Relaxed structures from a DFT study of Ru substituting for Ni at the Σ5 (210)[001] symmetric tilt grain boundary in fluorite NiSi2

They can include metastable forms and reference structures, such as a clean host or a free molecule. Learned potentials proposed many of the starting structures, and made any amorphous part.

A periodic cell (Ni83RuSi168), relaxed in r2SCAN with the first 42 atoms held:
252
Lattice="10.7722 0 0 5.3861 12.0437 0 0 0 25.7388" pbc="T T T"
Si 12.147 4.046 0.102
Si 4.014 4.057 0.12
Ni 2.696 5.966 0.09
Si 9.455 10.068 0.102
Si 12.093 10.079 0.12
Ni 10.775 11.988 0.09
Si 9.263 4.115 0.163
Si 6.57 10.136 0.163
Si 6.797 3.93 0.279
Si 14.876 9.952 0.279
Ni 10.621 0.058 0.409
Ni 7.928 6.08 0.409
Si 1.195 1.73 1.262
Si 4.316 1.717 1.298
Si 9.155 1.817 1.287
Si 12.395 7.739 1.298
Si 6.462 7.84 1.287
Si 9.274 7.751 1.262
Ni 6.696 1.787 1.36
Ni 4.003 7.809 1.36
Ni 10.716 3.628 1.915
Ni 8.023 9.65 1.915
Ni 5.268 3.761 1.99
Ni 13.347 9.783 1.99
Si 3.988 5.501 23.761
Si 6.817 5.533 23.784
Si 9.336 5.643 23.813
Si 12.13 5.596 23.805
Si 12.068 11.523 23.761
Si 9.437 11.618 23.805
Si 14.896 11.555 23.784
Si 6.643 11.665 23.813
Ni 5.478 3.757 24.126
Ni 10.667 3.772 24.136
Ni 7.974 9.794 24.136
Ni 13.557 9.779 24.126
Si 9.615 1.795 24.716
Si 6.922 7.817 24.716
Si 6.573 1.77 24.83
Si 3.88 7.792 24.83
Si 2.765 2.062 25.245
Si 10.844 8.084 25.245
Si 12.138 5.445 2.304
Si 3.984 5.642 2.288
Si 9.445 11.467 2.304
Si 12.063 11.663 2.289
Si 6.719 5.474 2.422
Si 9.372 5.472 2.357
Si 6.678 11.494 2.358
Si 14.799 11.495 2.423
Ni 2.699 1.209 3.012
Ni 10.778 7.232 3.012
Ni 8.151 1.217 3.221
Ni 5.457 7.242 3.218
Si 6.715 2.994 3.595
Si 12.112 3.009 3.644
Si 9.42 9.032 3.645
Si 14.794 9.016 3.595
Si 4.007 3.029 3.689
Si 9.451 3.017 3.733
Si 6.758 9.04 3.734
Si 12.085 9.052 3.689
Ni 2.655 4.868 4.139
Ni 10.734 10.891 4.14
Ni 8.101 4.841 4.195
Ni 5.408 10.862 4.198
Si 1.383 0.587 4.833
Si 4.022 0.609 4.828
Si 9.461 6.61 4.832
Si 12.103 6.632 4.827
Si 6.727 0.58 4.874
Si 9.462 0.578 4.902
Si 4.031 6.605 4.869
Si 6.771 6.603 4.897
Ni 5.376 2.383 5.481
Ni 10.834 2.381 5.497
Ni 8.141 8.404 5.498
Ni 13.453 8.408 5.48
Si 4.026 4.219 5.98
Si 6.739 4.187 5.991
Si 9.453 4.202 6.003
Si 12.147 4.224 5.994
Si 6.759 10.223 6.008
Si 9.455 10.247 5.995
Si 12.104 10.242 5.981
Si 14.82 10.207 5.996
Ni 10.793 5.994 6.633
Ni 8.1 12.015 6.636
Ni 5.384 5.969 6.656
Ni 13.465 11.985 6.669
Si 9.442 1.732 7.243
Si 6.75 7.754 7.244
Si 1.377 1.756 7.264
Si 4.062 1.768 7.287
Si 6.735 1.752 7.273
Si 4.042 7.776 7.27
Si 9.458 7.78 7.265
Si 12.137 7.793 7.284
Ni 8.104 3.569 7.747
Ni 2.71 3.6 7.763
Ni 5.414 9.589 7.757
Ni 10.788 9.626 7.765
Si 6.734 5.326 8.448
Si 9.449 5.359 8.418
Si 12.131 5.378 8.428
Si 6.758 11.381 8.422
Si 9.435 11.402 8.435
Si 4.074 5.351 8.482
Si 14.813 11.342 8.465
Si 12.157 11.367 8.498
Ni 10.781 1.096 9.028
Ni 8.092 7.116 9.026
Ni 5.408 1.117 9.079
Ni 13.482 7.142 9.069
Si 9.456 2.924 9.527
Si 1.342 2.964 9.546
Si 6.763 8.937 9.54
Si 9.415 8.989 9.547
Si 6.778 2.935 9.636
Si 4.047 2.972 9.63
Si 4.086 8.95 9.642
Si 12.121 8.995 9.63
Ni 5.428 4.714 10.233
Ni 10.785 4.754 10.217
Ni 8.088 10.776 10.229
Ni 13.509 10.728 10.261
Si 6.732 0.424 10.935
Si 9.525 0.366 10.948
Si 1.276 0.491 10.901
Si 4.093 0.524 10.888
Si 4.031 6.445 10.923
Si 6.832 6.388 10.945
Si 9.358 6.515 10.906
Si 12.163 6.549 10.88
Ni 2.612 2.267 11.241
Ni 10.684 8.304 11.246
Ni 8.196 2.241 11.251
Ni 5.498 8.254 11.27
Si 9.277 4.206 11.832
Si 6.553 10.234 11.832
Si 12.267 4.244 11.941
Si 9.585 10.284 11.954
Si 5.304 3.981 12.344
Si 13.383 9.976 12.37
Ni 13.434 6.071 12.92
Ni 5.389 0.068 12.957
Si 9.6 1.91 13.012
Si 4.066 1.981 12.989
Si 6.706 1.997 12.959
Si 6.904 7.921 13.038
Si 4.009 7.984 12.975
Si 12.129 7.987 12.986
Si 1.275 2.087 13.117
Ni 8.257 5.962 13.14
Si 9.367 8.126 13.135
Ni 5.532 11.983 13.159
Si 3.74 4.298 14.141
Si 6.911 4.312 14.071
Si 7.003 10.248 14.136
Si 14.964 10.339 14.104
Si 9.648 4.22 14.16
Ni 12.145 4.237 14.215
Ni 9.465 10.27 14.221
Si 11.838 10.333 14.165
Ni 2.765 2.232 14.834
Ni 8.169 2.38 14.758
Ni 5.452 8.482 14.765
Ni 10.878 8.282 14.856
Si 12.183 6.405 15.144
Si 4.095 0.398 15.158
Si 9.487 0.541 15.205
Si 6.714 0.597 15.169
Si 6.813 6.629 15.22
Si 3.998 6.658 15.177
Si 1.332 0.528 15.261
Si 9.414 6.575 15.272
Ru 5.388 4.818 15.902
Ni 13.455 10.839 15.87
Ni 10.689 4.816 16.076
Ni 8.006 10.83 16.078
Si 1.362 3.036 16.458
Si 6.783 2.976 16.534
Si 4.043 9.034 16.504
Si 9.459 9.072 16.476
Si 4.023 2.949 16.568
Si 9.395 3.008 16.606
Si 6.71 9.023 16.601
Si 12.124 9.039 16.565
Ni 5.422 1.117 17.018
Ni 13.457 7.217 17.026
Ni 10.746 1.175 17.051
Ni 8.098 7.239 17.083
Si 12.123 5.444 17.738
Si 12.14 11.426 17.703
Si 9.424 11.453 17.747
Si 14.77 11.452 17.697
Si 4.006 5.425 17.752
Si 6.743 5.441 17.763
Si 9.383 5.443 17.775
Si 6.698 11.463 17.764
Ni 2.649 3.62 18.381
Ni 8.072 3.616 18.412
Ni 5.325 9.659 18.365
Ni 10.781 9.671 18.376
Si 4.049 1.806 18.84
Si 1.311 1.822 18.873
Si 6.706 1.8 18.857
Si 9.425 1.803 18.889
Si 4.009 7.812 18.862
Si 6.705 7.832 18.872
Si 12.117 7.833 18.865
Si 9.434 7.863 18.877
Ni 8.064 0.029 19.508
Ni 2.687 0.058 19.537
Ni 5.364 6.062 19.549
Ni 10.775 6.07 19.544
Si 4.013 4.252 20.143
Si 6.704 4.264 20.126
Si 9.432 4.276 20.141
Si 6.715 10.305 20.113
Si 9.418 10.294 20.149
Si 14.783 10.281 20.135
Si 12.099 4.255 20.165
Si 12.104 10.276 20.163
Ni 5.368 2.42 20.631
Ni 13.453 8.439 20.642
Ni 8.05 8.472 20.626
Ni 10.747 2.427 20.659
Si 6.725 0.645 21.302
Si 1.353 0.688 21.343
Si 9.396 0.651 21.305
Si 4.034 6.669 21.328
Si 6.705 6.688 21.318
Si 9.424 6.719 21.332
Si 4.003 0.676 21.362
Si 12.088 6.694 21.365
Ni 2.678 4.901 21.948
Ni 8.069 4.924 21.901
Ni 5.378 10.937 21.902
Ni 10.755 10.926 21.948
Si 6.738 3.056 22.419
Si 9.389 3.093 22.418
Si 6.702 9.113 22.413
Si 14.822 9.072 22.428
Si 4.043 3.05 22.503
Si 12.083 3.082 22.515
Si 9.385 9.109 22.507
Si 12.12 9.073 22.509
Ni 2.66 1.307 23.139
Ni 8.063 1.265 23.113
Ni 5.376 7.292 23.13
Ni 10.733 7.331 23.132

A periodic cell (Ni83RuSi168), relaxed in r2SCAN with the first 42 atoms held:
252
Lattice="10.7722 0 0 5.3861 12.0437 0 0 0 25.7388" pbc="T T T"
Si 12.147 4.046 0.102
Si 4.014 4.057 0.12
Ni 2.696 5.966 0.09
Si 9.455 10.068 0.102
Si 12.093 10.079 0.12
Ni 10.775 11.988 0.09
Si 9.263 4.115 0.163
Si 6.57 10.136 0.163
Si 6.797 3.93 0.279
Si 14.876 9.952 0.279
Ni 10.621 0.058 0.409
Ni 7.928 6.08 0.409
Si 1.195 1.73 1.262
Si 4.316 1.717 1.298
Si 9.155 1.817 1.287
Si 12.395 7.739 1.298
Si 6.462 7.84 1.287
Si 9.274 7.751 1.262
Ni 6.696 1.787 1.36
Ni 4.003 7.809 1.36
Ni 10.716 3.628 1.915
Ni 8.023 9.65 1.915
Ni 5.268 3.761 1.99
Ni 13.347 9.783 1.99
Si 3.988 5.501 23.761
Si 6.817 5.533 23.784
Si 9.336 5.643 23.813
Si 12.13 5.596 23.805
Si 12.068 11.523 23.761
Si 9.437 11.618 23.805
Si 14.896 11.555 23.784
Si 6.643 11.665 23.813
Ni 5.478 3.757 24.126
Ni 10.667 3.772 24.136
Ni 7.974 9.794 24.136
Ni 13.557 9.779 24.126
Si 9.615 1.795 24.716
Si 6.922 7.817 24.716
Si 6.573 1.77 24.83
Si 3.88 7.792 24.83
Si 2.765 2.062 25.245
Si 10.844 8.084 25.245
Si 12.137 5.446 2.305
Si 3.983 5.642 2.289
Si 9.444 11.467 2.302
Si 12.062 11.663 2.288
Si 6.718 5.475 2.422
Si 9.371 5.473 2.357
Si 6.679 11.496 2.353
Si 14.797 11.497 2.418
Ni 2.699 1.211 3.009
Ni 10.777 7.232 3.012
Ni 8.149 1.22 3.217
Ni 5.457 7.241 3.221
Si 6.714 2.996 3.594
Si 12.113 3.011 3.643
Si 9.418 9.03 3.645
Si 14.793 9.017 3.594
Si 4.004 3.033 3.687
Si 9.448 3.02 3.731
Si 6.758 9.04 3.734
Si 12.085 9.052 3.688
Ni 2.654 4.871 4.143
Ni 10.732 10.89 4.138
Ni 8.099 4.844 4.195
Ni 5.407 10.866 4.187
Si 1.381 0.59 4.826
Si 4.023 0.611 4.823
Si 9.461 6.611 4.832
Si 12.099 6.633 4.829
Si 6.721 0.583 4.866
Si 9.462 0.58 4.893
Si 4.033 6.605 4.875
Si 6.768 6.602 4.903
Ni 5.372 2.388 5.476
Ni 10.831 2.385 5.494
Ni 8.14 8.402 5.501
Ni 13.452 8.407 5.48
Si 4.026 4.223 5.981
Si 6.736 4.19 5.988
Si 9.45 4.205 6.003
Si 12.144 4.227 5.996
Si 6.758 10.227 5.995
Si 9.453 10.247 5.994
Si 12.101 10.24 5.98
Si 14.818 10.212 5.983
Ni 10.789 5.996 6.639
Ni 8.099 12.018 6.626
Ni 5.386 5.969 6.672
Ni 13.459 11.99 6.655
Si 9.437 1.734 7.234
Si 1.378 1.759 7.256
Si 4.056 1.773 7.279
Si 6.731 1.755 7.263
Si 4.039 7.779 7.271
Si 6.752 7.759 7.251
Si 9.453 7.78 7.273
Si 12.137 7.795 7.286
Ni 8.097 3.571 7.744
Ni 5.412 9.6 7.737
Ni 2.709 3.605 7.762
Ni 10.785 9.624 7.767
Si 9.44 5.36 8.419
Si 12.127 5.379 8.433
Si 14.807 11.348 8.447
Si 6.76 11.386 8.414
Si 9.436 11.407 8.423
Si 6.732 5.325 8.466
Si 4.072 5.351 8.496
Si 12.149 11.375 8.483
Ni 10.78 1.097 9.014
Ni 8.09 7.119 9.049
Ni 5.402 1.129 9.062
Ni 13.48 7.144 9.076
Si 9.444 2.911 9.522
Si 1.338 2.96 9.541
Si 6.769 8.965 9.52
Si 6.763 2.943 9.626
Si 4.042 2.979 9.629
Si 4.084 8.968 9.623
Si 9.421 8.989 9.559
Si 12.12 8.996 9.636
Ni 10.768 4.737 10.214
Ni 13.498 10.742 10.24
Ni 8.103 10.79 10.219
Ni 5.422 4.723 10.266
Si 6.715 0.42 10.922
Si 9.516 0.381 10.929
Si 1.263 0.49 10.893
Si 4.1 0.526 10.88
Si 4.029 6.467 10.929
Si 9.366 6.505 10.921
Si 12.149 6.533 10.872
Si 6.828 6.393 10.959
Ni 8.167 2.233 11.242
Ni 2.607 2.26 11.236
Ni 5.508 8.29 11.231
Ni 10.694 8.293 11.259
Si 9.254 4.178 11.819
Si 12.249 4.226 11.938
Si 6.587 10.259 11.852
Si 9.583 10.278 11.948
Si 13.403 9.995 12.349
Si 5.301 3.965 12.376
Ni 13.403 6.038 12.901
Si 3.955 7.978 12.919
Ni 5.384 0.068 12.962
Si 9.532 1.935 13.027
Si 4.057 1.968 12.98
Si 6.71 1.977 12.961
Si 6.945 7.861 12.984
Si 12.159 7.985 12.993
Si 1.335 2.086 13.142
Si 9.339 8.101 13.131
Ni 0.123 0.066 13.189
Ni 8.3 5.861 13.186
Si 6.881 4.29 14.132
Si 14.953 10.376 14.103
Si 9.711 4.17 14.153
Ni 12.133 4.204 14.213
Si 3.75 4.326 14.168
Si 6.975 10.276 14.163
Ni 9.458 10.261 14.211
Si 11.838 10.31 14.155
Ni 8.116 2.387 14.795
Ni 10.871 8.265 14.845
Ru 5.436 8.388 14.779
Ni 2.821 2.264 14.864
Si 12.181 6.387 15.148
Si 4.115 0.394 15.157
Si 9.461 0.543 15.226
Si 6.688 0.582 15.178
Si 3.999 6.548 15.24
Si 1.359 0.543 15.279
Si 6.828 6.51 15.258
Si 9.425 6.549 15.279
Ni 5.385 4.75 15.907
Ni 13.406 10.856 15.883
Ni 10.7 4.792 16.087
Ni 8.051 10.856 16.092
Si 1.366 3.02 16.468
Si 6.741 2.986 16.537
Si 9.437 9.04 16.464
Si 4.068 2.966 16.581
Si 9.396 2.994 16.607
Si 6.758 9.034 16.643
Si 12.143 8.997 16.552
Si 14.762 9.039 16.553
Ni 5.423 1.144 17.043
Ni 10.749 1.163 17.054
Ni 13.446 7.143 17.058
Ni 8.103 7.175 17.105
Si 4.051 5.403 17.699
Si 6.703 5.424 17.707
Si 12.125 11.427 17.715
Si 14.766 11.437 17.691
Si 9.416 5.422 17.793
Si 12.098 5.415 17.77
Si 6.704 11.449 17.764
Si 9.443 11.455 17.761
Ni 2.694 3.625 18.362
Ni 8.031 3.629 18.38
Ni 10.784 9.641 18.358
Ni 5.326 9.666 18.392
Si 1.333 1.816 18.861
Si 4.049 1.794 18.864
Si 6.712 1.788 18.878
Si 9.407 1.802 18.875
Si 4.006 7.817 18.863
Si 6.71 7.836 18.873
Si 9.434 7.838 18.887
Si 12.116 7.805 18.879
Ni 2.691 0.044 19.546
Ni 8.065 0.016 19.512
Ni 5.363 6.044 19.507
Ni 10.773 6.053 19.58
Si 6.704 4.26 20.137
Si 9.408 4.272 20.132
Si 6.712 10.304 20.13
Si 9.424 10.28 20.146
Si 4.018 4.246 20.161
Si 12.121 4.253 20.159
Si 12.102 10.265 20.158
Si 14.787 10.282 20.153
Ni 5.373 2.414 20.642
Ni 10.748 2.435 20.628
Ni 13.453 8.437 20.647
Ni 8.051 8.467 20.631
Si 6.728 0.638 21.308
Si 9.401 0.65 21.301
Si 1.35 0.69 21.339
Si 4.034 6.659 21.308
Si 6.705 6.677 21.296
Si 9.42 6.714 21.346
Si 4.005 0.67 21.369
Si 12.091 6.691 21.378
Ni 8.064 4.918 21.908
Ni 5.381 10.944 21.919
Ni 10.757 10.921 21.947
Ni 2.682 4.896 21.956
Si 6.739 3.051 22.427
Si 9.396 3.092 22.411
Si 6.704 9.116 22.414
Si 14.822 9.075 22.43
Si 4.045 3.047 22.511
Si 12.079 3.081 22.509
Si 9.384 9.107 22.509
Si 12.121 9.071 22.512
Ni 2.656 1.308 23.137
Ni 8.069 1.267 23.11
Ni 5.377 7.288 23.111
Ni 10.733 7.332 23.137

A periodic cell (Ni83RuSi168), relaxed in r2SCAN with the first 42 atoms held:
252
Lattice="10.7722 0 0 5.3861 12.0437 0 0 0 25.7388" pbc="T T T"
Si 12.147 4.046 0.102
Si 4.014 4.057 0.12
Ni 2.696 5.966 0.09
Si 9.455 10.068 0.102
Si 12.093 10.079 0.12
Ni 10.775 11.988 0.09
Si 9.263 4.115 0.163
Si 6.57 10.136 0.163
Si 6.797 3.93 0.279
Si 14.876 9.952 0.279
Ni 10.621 0.058 0.409
Ni 7.928 6.08 0.409
Si 1.195 1.73 1.262
Si 4.316 1.717 1.298
Si 9.155 1.817 1.287
Si 12.395 7.739 1.298
Si 6.462 7.84 1.287
Si 9.274 7.751 1.262
Ni 6.696 1.787 1.36
Ni 4.003 7.809 1.36
Ni 10.716 3.628 1.915
Ni 8.023 9.65 1.915
Ni 5.268 3.761 1.99
Ni 13.347 9.783 1.99
Si 3.988 5.501 23.761
Si 6.817 5.533 23.784
Si 9.336 5.643 23.813
Si 12.13 5.596 23.805
Si 12.068 11.523 23.761
Si 9.437 11.618 23.805
Si 14.896 11.555 23.784
Si 6.643 11.665 23.813
Ni 5.478 3.757 24.126
Ni 10.667 3.772 24.136
Ni 7.974 9.794 24.136
Ni 13.557 9.779 24.126
Si 9.615 1.795 24.716
Si 6.922 7.817 24.716
Si 6.573 1.77 24.83
Si 3.88 7.792 24.83
Si 2.765 2.062 25.245
Si 10.844 8.084 25.245
Si 12.137 5.444 2.301
Si 3.983 5.64 2.288
Si 9.448 11.465 2.302
Si 12.058 11.661 2.286
Si 6.72 5.472 2.422
Si 9.372 5.471 2.357
Si 6.678 11.493 2.358
Si 14.798 11.494 2.423
Ni 2.706 1.205 3.011
Ni 10.778 7.23 3.016
Ni 8.14 1.212 3.218
Ni 5.457 7.243 3.197
Si 1.344 3.003 3.635
Si 6.71 2.991 3.601
Si 9.419 9.031 3.645
Si 14.793 9.011 3.594
Si 4.01 3.026 3.696
Si 9.444 3.011 3.722
Si 6.757 9.034 3.731
Si 12.085 9.052 3.689
Ni 2.653 4.865 4.138
Ni 10.733 10.889 4.143
Ni 8.1 4.837 4.197
Ni 5.406 10.853 4.197
Si 1.386 0.575 4.827
Si 4.023 0.608 4.835
Si 4.026 6.611 4.842
Si 9.458 6.606 4.834
Si 12.103 6.628 4.83
Si 6.724 0.582 4.881
Si 9.455 0.566 4.893
Si 6.772 6.609 4.87
Ni 5.373 2.383 5.495
Ni 10.83 2.358 5.463
Ni 8.137 8.4 5.497
Ni 13.453 8.403 5.483
Si 4.019 4.219 5.993
Si 6.741 4.189 6.003
Si 9.467 4.188 5.986
Si 12.125 4.211 5.972
Si 6.754 10.216 6.01
Si 9.448 10.245 5.994
Si 12.108 10.242 5.981
Si 14.82 10.203 5.997
Ni 5.38 5.986 6.598
Ni 10.791 5.984 6.634
Ni 8.093 12.011 6.639
Ni 13.468 11.986 6.671
Si 1.354 1.741 7.248
Si 9.459 1.724 7.228
Si 6.743 7.745 7.244
Si 4.053 1.766 7.301
Si 6.735 1.751 7.288
Si 4.041 7.763 7.276
Si 9.471 7.787 7.252
Si 12.121 7.796 7.278
Ni 2.656 3.584 7.737
Ni 8.146 3.553 7.727
Ni 5.41 9.585 7.76
Ni 10.787 9.629 7.751
Si 6.764 5.345 8.384
Si 4.034 5.365 8.417
Si 9.443 5.362 8.425
Si 12.126 5.379 8.438
Si 6.759 11.375 8.43
Si 9.424 11.383 8.435
Si 14.807 11.338 8.467
Si 12.159 11.351 8.495
Ni 10.78 1.094 9.025
Ni 8.123 7.154 9.009
Ni 5.402 1.071 9.077
Ni 13.445 7.168 9.066
Si 9.452 2.923 9.537
Si 3.981 2.92 9.616
Si 6.814 2.888 9.621
Si 1.335 2.967 9.553
Si 4.08 8.945 9.643
Si 6.758 8.936 9.553
Si 9.433 9.001 9.551
Si 12.099 9.005 9.632
Ru 5.411 4.726 10.205
Ni 10.775 4.76 10.239
Ni 8.088 10.771 10.248
Ni 13.506 10.726 10.271
Si 6.726 0.428 10.935
Si 9.526 0.354 10.94
Si 1.244 0.465 10.912
Si 4.086 0.526 10.895
Si 3.985 6.487 10.948
Si 6.849 6.452 10.937
Si 9.333 6.511 10.924
Si 12.172 6.537 10.904
Ni 2.555 2.23 11.275
Ni 8.226 2.214 11.282
Ni 5.487 8.305 11.295
Ni 10.68 8.283 11.262
Si 9.251 4.212 11.858
Si 6.534 10.265 11.865
Si 12.237 4.238 11.978
Si 9.578 10.272 11.969
Si 5.312 3.936 12.414
Si 13.393 9.97 12.379
Ni 5.39 0.045 12.971
Si 4.047 1.94 13.002
Si 6.723 1.958 12.979
Ni 13.42 6.079 13.025
Si 6.912 7.905 13.038
Si 3.991 7.978 12.981
Si 12.129 7.991 13.004
Si 9.592 1.885 13.06
Si 1.282 2.067 13.175
Si 9.366 8.111 13.159
Ni 8.268 5.944 13.319
Ni 5.535 11.978 13.355
Si 14.956 10.297 14.143
Si 9.712 4.177 14.172
Ni 12.147 4.209 14.246
Si 3.758 4.289 14.188
Si 6.892 4.279 14.153
Si 7.008 10.212 14.171
Ni 9.462 10.253 14.238
Si 11.841 10.314 14.177
Ni 8.141 2.382 14.807
Ni 5.444 8.398 14.783
Ni 2.809 2.246 14.883
Ni 10.882 8.278 14.875
Si 4.099 0.372 15.163
Si 6.715 0.569 15.178
Si 12.169 6.396 15.178
Si 4.017 6.587 15.188
Si 6.794 6.559 15.236
Si 1.363 0.536 15.329
Si 9.481 0.536 15.255
Si 9.446 6.557 15.312
Ni 5.381 4.809 15.906
Ni 13.455 10.823 15.893
Ni 10.706 4.791 16.11
Ni 8.014 10.812 16.105
Si 1.364 3.012 16.485
Si 6.74 3.008 16.524
Si 4.048 9.022 16.518
Si 9.444 9.038 16.482
Si 4.076 2.988 16.57
Si 9.405 2.993 16.621
Si 6.707 9.012 16.608
Si 12.15 9.005 16.572
Ni 5.426 1.146 17.016
Ni 13.503 7.17 17.026
Ni 10.75 1.171 17.095
Ni 8.058 7.194 17.081
Si 4.058 5.41 17.714
Si 6.697 5.429 17.718
Si 12.134 11.427 17.708
Si 14.774 11.446 17.713
Si 9.39 5.435 17.782
Si 12.131 5.433 17.755
Si 6.7 11.456 17.783
Si 9.437 11.455 17.754
Ni 2.709 3.63 18.363
Ni 8.017 3.634 18.38
Ni 5.326 9.653 18.372
Ni 10.786 9.652 18.366
Si 1.342 1.83 18.879
Si 4.058 1.797 18.86
Si 6.705 1.791 18.874
Si 9.399 1.814 18.891
Si 4.012 7.814 18.878
Si 6.708 7.835 18.885
Si 12.136 7.82 18.863
Si 9.418 7.852 18.873
Ni 8.058 0.023 19.516
Ni 2.699 0.052 19.549
Ni 5.366 6.047 19.521
Ni 10.776 6.074 19.547
Si 6.702 4.261 20.144
Si 9.412 4.284 20.123
Si 6.718 10.305 20.12
Si 14.782 10.281 20.14
Si 4.022 4.248 20.167
Si 12.12 4.264 20.151
Si 9.427 10.286 20.153
Si 12.1 10.27 20.168
Ni 5.373 2.414 20.647
Ni 10.747 2.45 20.634
Ni 13.452 8.438 20.648
Ni 8.054 8.471 20.631
Si 6.726 0.639 21.313
Si 1.349 0.698 21.338
Si 9.401 0.659 21.301
Si 4.033 6.663 21.314
Si 6.709 6.681 21.303
Si 9.428 6.72 21.338
Si 4.007 0.672 21.374
Si 12.085 6.694 21.372
Ni 8.073 4.924 21.903
Ni 5.379 10.945 21.901
Ni 2.677 4.9 21.952
Ni 10.756 10.922 21.954
Si 6.744 3.055 22.428
Si 9.396 3.097 22.414
Si 6.703 9.119 22.412
Si 14.823 9.077 22.429
Si 4.041 3.048 22.512
Si 12.078 3.085 22.512
Si 9.385 9.107 22.51
Si 12.121 9.071 22.512
Ni 2.653 1.309 23.137
Ni 8.071 1.268 23.112
Ni 5.377 7.29 23.113
Ni 10.733 7.331 23.137
